DFT results

delafossite LaCuO2 [R-3m], (10-10) surface, 6.7 Å film; r2SCAN+D4; electron affinity: 3.48 eV
ScZnInO4 [R3m]; PBEsol; hole mass (harmonic mean over directions): 1.955 m_e
NbTaCN [P3m1]; PET-OMAD-S (machine-learned potential) (remark: without LO-TO splitting); top optical phonon: 747 cm⁻¹
delta′-Ti2N, P(N) defect, 1 in every 10 substituted; r2SCAN (remark: doubtful: it includes the strain energy of another functional's geometry); substitution energy: 3.69 eV